First-principles data

Calculations on a short-circuited metal-insulator-metal stack (metal: Al(111), insulator: wurtzite AlN(0001)) (8 cation planes thick, fcc Al strained to fit the film, abrupt single-domain model, polarized from bottom to top, with one N vacancy in the layer of cation plane 4 from the bottom, one per 58 Å², neutral cell) with r²SCAN+rVV10 (remark: not checked against measurements; an electrode reconstructed) yield a relaxed d_min(vac–Al) of 1.91 angstrom.